Simulation summary

PBEsol predicts that P substitution for Al at the (112)[1-10] symmetric tilt GB in CuAl2 (θ phase) (area per solute atom of 0.83 nm²) (remark: not checked against measurements) has a min E_seg vs. substitutional solute in bulk CuAl2 (E_seg < 0: segregation favored) of -0.28 eV.